Computed values

Formula & Space group & Theory & Remark & Energy of mixing ΔE$_{mix}$ (reference states: RhCo$_{3}$ and RhRu$_{3}$, both in space group P-6m2) [meV per atom] \\
\hline
trigonal Rh$_{3}$Co$_{7}$Ru$_{2}$ & P321 & PBE & doubtful: it includes the strain energy of another functional's geometry & 73.06 \\